{"compound": "F at the P site of monolayer black phosphorus (free-standing)", "method": "dielectric-dependent range-separated hybrid r²SCAN", "remark": "such values missed their lab check", "transition level above valence band (0/-1) [eV]": 1.84, "transition level below conduction band (0/-1) [eV]": 0.31, "transition level relative to the vacuum level (0/-1) [eV]": -3.92}
{"compound": "monoclinic ZrO2", "space_group": "P21/c", "system": "Co on Zr's site, net spin 4 μB at charge +1 and 5 μB at charge 0", "method": "r²SCAN", "remark": "the same atoms are lower as another defect; the spin is unsure; the host itself traps this carrier about as well; this method missed its lab check", "transition level above valence band (+1/0) [eV]": 0.08, "transition level below conduction band (+1/0) [eV]": 4.07}
{"compound": "alpha-quartz silicon(IV) oxide", "system": "Pd_i", "method": "r²SCAN with HSE06 band edges", "remark": "a lower state may be missing; less sure for a partly filled d or f shell; the host's gap may be too narrow", "transition level above valence band (+1/0) [eV]": 4.25, "transition level below conduction band (+1/0) [eV]": 3.54, "transition level above valence band (0/-1) [eV]": 6.67, "transition level below conduction band (0/-1) [eV]": 1.12, "transition level above valence band (-1/-2) [eV]": 6.96, "transition level below conduction band (-1/-2) [eV]": 0.84}
{"compound": "substrate-free 1L 2H-WS2 with one Mo adatom", "method": "r²SCAN+rVV10", "remark": "the same atoms are lower as another defect; such values missed their lab check", "transition level above valence band (+1/0) [eV]": 1.09, "transition level below conduction band (+1/0) [eV]": 0.89, "transition level relative to the vacuum level (+1/0) [eV]": -4.87, "transition level above valence band (0/-1) [eV]": 2.23, "transition level below conduction band (0/-1) [eV]": -0.26, "transition level relative to the vacuum level (0/-1) [eV]": -3.72}
{"compound": "zinc-blende AlP", "space_group": "F-43m", "system": "Ru on Al's site", "method": "HSE", "remark": "less sure for a partly filled d or f shell", "transition level above valence band (+1/0) [eV]": 1.13, "transition level below conduction band (+1/0) [eV]": 1.15, "transition level above valence band (0/-1) [eV]": 1.81, "transition level below conduction band (0/-1) [eV]": 0.48}
{"compound": "N on O's site in amorphous InGaZnO4 of low density (4.75 g/cm³)", "system": "at an O site originally bonded to Ga at 1.83 Å, In at 2.10 Å, In at 2.21 Å", "method": "r²SCAN", "remark": "a learned potential made the glass; not checked against measurements, and a related check on crystals missed; one site in one model", "transition level above valence band (+1/-1) [eV]": 0.63}
{"compound": "B-Nb2O5", "space_group": "C2/c", "system": "P on O's site, on the 4e site with 2 Nb neighbours at a mean 1.93 Å", "method": "HSE", "remark": "a charge may not be stable; the host's gap is unsure; not checked against measurements", "transition level above valence band (+4/-1) [eV]": 3.43, "transition level below conduction band (+4/-1) [eV]": 0.74}
{"compound": "alpha-aluminum(III) oxide", "system": "Mg_Al, lowest-energy configuration for each charge state", "method": "HSE", "remark": "not checked against measurements", "transition level above valence band (0/-1) [eV]": 0.69, "pressure coefficient of the transition level's height above the valence band (0/-1) [meV/GPa]": -5, "pressure coefficient of the transition level's depth below the conduction band (0/-1) [meV/GPa]": 56, "measured": "Al2O3 (sapphire, R-3c): defect level above the valence band 0.7 eV (single crystal, for Mg, 220 to 300 K, acceptor, thermal energy to free trapped hole, compensated crystals after UV excitation, thermal recombination kinetics)"}
{"compound": "elemental silicon", "system": "Zn_Si-V_Si complex, total magnetic moment 0 μB for q = 0 and 1 μB for q = -1", "method": "HSE", "remark": "it has rearranged away from the named sites", "transition level above valence band (0/-1) [eV]": 0.71, "transition level below conduction band (0/-1) [eV]": 0.43}
{"compound": "aluminium arsenide", "system": "V_Al-V_As complex, lowest-energy configuration for each charge state", "method": "DD-r²SCAN", "remark": "not checked against measurements", "transition level above valence band (+1/0) [eV]": 0.69, "pressure coefficient of the transition level's height above the valence band (+1/0) [meV/GPa]": -18, "pressure coefficient of the transition level's depth below the conduction band (+1/0) [meV/GPa]": 0}
{"compound": "monoclinic gallium sesquioxide", "system": "O_i, lowest-energy configuration for each charge state", "method": "HSE", "remark": "not checked against measurements", "transition level above valence band (0/-2) [eV]": 3.30, "pressure coefficient of the transition level's height above the valence band (0/-2) [meV/GPa]": 3, "pressure coefficient of the transition level's depth below the conduction band (0/-2) [meV/GPa]": 43}
{"compound": "Sb on W's site in free-standing monolayer 2H-WSe2", "method": "r²SCAN+rVV10+SOC", "remark": "such values missed their lab check", "transition level above valence band (-1/-2) [eV]": 1.86, "transition level below conduction band (-1/-2) [eV]": -0.45, "transition level relative to the vacuum level (-1/-2) [eV]": -3.23}
{"compound": "boron nitride", "space_group": "F-43m", "system": "Cu_i", "method": "r²SCAN with HSE06 band edges", "remark": "a lower state may be missing; less sure for a partly filled d or f shell; the host's gap may be too narrow", "transition level above valence band (+2/+1) [eV]": 0.40, "transition level below conduction band (+2/+1) [eV]": 5.39}
{"compound": "added Cu atom in a-SiN:H (H content 20 at.%)", "system": "energetically preferred site of each cell, arithmetic mean over cells", "method": "HSE06 on r²SCAN geometries", "remark": "not checked against measurements; the glass is a bond-switching model; the guest binds to a flaw of the glass in some cells", "transition level above valence band (+2/+1) [eV]": 0.38, "transition level above valence band (+1/-1) [eV]": 2.92}
{"compound": "substitutional Si on the S site in freestanding 1T-HfS2 monolayer", "method": "dielectric-dependent range-separated hybrid r²SCAN", "remark": "depends on the cell's size; one charge is never the lowest in HSE06 (negative U); such values missed their lab check", "transition level above valence band (+1/0) [eV]": 1.79, "transition level below conduction band (+1/0) [eV]": 1.26, "transition level relative to the vacuum level (+1/0) [eV]": -5.70}
{"compound": "wurtzite beryllium monoxide", "system": "Co_Be", "method": "r²SCAN with HSE06 band edges", "remark": "less sure for a partly filled d or f shell; the host's gap may be too narrow; this method missed its lab check", "transition level above valence band (+1/0) [eV]": 2.35, "transition level below conduction band (+1/0) [eV]": 7.22, "transition level above valence band (0/-1) [eV]": 6.44, "transition level below conduction band (0/-1) [eV]": 3.12, "transition level above valence band (-1/-2) [eV]": 8.54, "transition level below conduction band (-1/-2) [eV]": 1.03}
{"compound": "zincblende cadmium monosulfide", "space_group": "F-43m", "system": "As_i", "method": "r²SCAN with HSE06 band edges", "remark": "a lower state may be missing", "transition level above valence band (+1/0) [eV]": 1.49, "transition level below conduction band (+1/0) [eV]": 0.62}
{"compound": "bixbyite diindium trioxide", "space_group": "Ia-3", "system": "Ru_In, lowest-energy configuration for each charge state", "method": "DD-r²SCAN", "remark": "not checked against measurements", "transition level above valence band (+2/+1) [eV]": 1.75, "pressure coefficient of the transition level's height above the valence band (+2/+1) [meV/GPa]": -9, "pressure coefficient of the transition level's depth below the conduction band (+2/+1) [meV/GPa]": 45}
{"compound": "amorphous SiOₓ (x = 1.5) containing one interstitial Mo atom", "system": "energetically preferred site of each cell, arithmetic mean over cells", "method": "PBEsol on r²SCAN geometries", "remark": "not checked against measurements; the glass is a bond-switching model; this method may prefer other sites; inside a band", "transition level above valence band (+2/0) [eV]": -0.45}
{"compound": "interstitial O in non-crystalline In-Ga oxide of metal ratio In:Ga = 1:5", "system": "at a site where it relaxes in charge state 0 to a peroxide ion, with O–Ga bonds of 1.99 and 2.07 Å on one O and 1.88 and 2.34 Å on the other", "method": "HSE", "remark": "a learned potential made the glass; not checked against measurements, and a related check on crystals missed; one site in one model", "transition level above valence band (0/-2) [eV]": 1.19}
{"compound": "YAG (yttrium aluminium garnet)", "system": "W_Al, at the 16a Wyckoff position with 6 O nearest neighbours, average distance 1.92 Å", "method": "r²SCAN with HSE06 band edges", "remark": "spin-orbit coupling matters here, and is left out; less sure for a partly filled d or f shell; the carriers may be the host's own; a charge may not be stable; the host's gap may be too narrow", "transition level above valence band (0/-1) [eV]": 5.97, "transition level below conduction band (0/-1) [eV]": 0.28}
{"compound": "wurtzite GaN", "space_group": "P63mc", "system": "Mg on Ga's site", "method": "r²SCAN with HSE06 band edges + a polaron self-interaction correction", "remark": "may be too deep; the host's gap may be too narrow; this method missed its lab check", "transition level above valence band (0/-1) [eV]": 0.32, "transition level below conduction band (0/-1) [eV]": 2.90, "measured": "GaN (P63mc): defect level below the conduction band 0.597 eV (for Mg, trap from generic Mg-related defect, not the shallow acceptor); GaN (wurtzite, P63mc): defect level above the valence band 0.16 eV (for Mg, acceptor, 0/- ionization level)"}
{"compound": "germanium", "system": "Ag_Ge, total magnetic moment 1 μB for q = -2 and 0 μB for q = -3", "method": "DD-r²SCAN", "remark": "one charge would lose its carrier to a band", "transition level above valence band (-2/-3) [eV]": 0.75, "transition level below conduction band (-2/-3) [eV]": -0.04}
{"compound": "N-doped amorphous In-Ga-O (one N_O, In:Ga = 2:1)", "system": "O site originally coordinated by four In atoms at 2.12, 2.15, 2.24 and 2.26 Å", "method": "HSE", "remark": "a learned potential made the glass; not checked against measurements, and a related check on crystals missed; one site in one model", "transition level above valence band (+1/-1) [eV]": 2.03}
{"compound": "zinc monoselenide", "system": "Ti_i", "method": "HSE", "remark": "a lower state may be missing; less sure for a partly filled d or f shell; a charge may not be stable; the host's gap may be too narrow; this method missed its lab check", "transition level above valence band (+3/+2) [eV]": 0.13, "transition level below conduction band (+3/+2) [eV]": 2.29}
{"compound": "carbon", "space_group": "Fd-3m", "system": "Pb_C", "method": "G0W0 from r²SCAN + r²SCAN relaxation energies", "remark": "spin-orbit coupling matters here, and is left out; not converged with the cell's size; the host's gap may be too narrow; not checked against measurements", "transition level above valence band (+1/0) [eV]": 0.44}
{"compound": "rutile GeO2", "space_group": "P42/mnm", "system": "interstitial Li", "method": "HSE06 + a hydrogenic model with r²SCAN's band mass", "remark": "a lower state may be missing; the host's gap may be too narrow; this method missed its lab check", "transition level above valence band (+1/0) [eV]": 3.78, "transition level below conduction band (+1/0) [eV]": 0.02}
{"compound": "anosovite-type tritantalum pentanitride", "system": "Cu_Ta, 8f Wyckoff site, 6 N neighbours, mean distance 2.09 Å", "method": "G0W0 from r²SCAN + r²SCAN relaxation energies", "remark": "less sure for a partly filled d or f shell; not converged with the cell's size; not checked against measurements", "transition level above valence band (+2/+1) [eV]": 0.99}
{"compound": "baddeleyite-type hafnium(IV) oxide", "system": "P_O, O site surrounded by 4 Hf atoms averaging 2.20 Å away, m_tot(q = +5) = 0 μB, m_tot(q = +4) = 1 μB, q = +5 not in its ground-state configuration", "method": "HSE", "remark": "it has rearranged away from the named sites; one charge is never the lowest (negative U); an unsure charge correction", "transition level above valence band (+5/+4) [eV]": 2.19, "transition level below conduction band (+5/+4) [eV]": 3.53}
{"compound": "zirconium(IV) silicate", "space_group": "I4_1/amd", "system": "W_i", "method": "DD-RSH-CAM", "remark": "a lower state may be missing; spin-orbit coupling matters here, and is left out; less sure for a partly filled d or f shell; a charge may not be stable; this method missed its lab check", "transition level above valence band (+1/0) [eV]": 6.27, "transition level below conduction band (+1/0) [eV]": 1.71, "transition level above valence band (0/-1) [eV]": 6.42, "transition level below conduction band (0/-1) [eV]": 1.56, "transition level above valence band (-1/-2) [eV]": 6.45, "transition level below conduction band (-1/-2) [eV]": 1.52}
{"compound": "interstitial O in non-crystalline In-Ga oxide of metal ratio In:Ga = 3:1", "system": "at a site where it rests at charge 0 as a peroxide ion, with O bonded to In at 2.16 Å, In at 2.25 Å, In at 2.45 Å, and O bonded to Ga at 2.01 Å, In at 2.10 Å", "method": "HSE06 (relaxed in HSE06)", "remark": "a learned potential made the glass; not checked against measurements, and a related check on crystals missed; one site in one model", "transition level above valence band (0/-2) [eV]": 1.81}
{"compound": "Al7BN8", "space_group": "Cm", "system": "Sb_Al, chemically ordered alloy, 4b site, 4 N neighbors, mean bond length 1.90 Å", "method": "DD-RSH-CAM", "remark": "a charge may not be stable", "transition level above valence band (+2/+1) [eV]": 3.38, "transition level below conduction band (+2/+1) [eV]": 2.54, "transition level above valence band (+1/0) [eV]": 3.41, "transition level below conduction band (+1/0) [eV]": 2.51}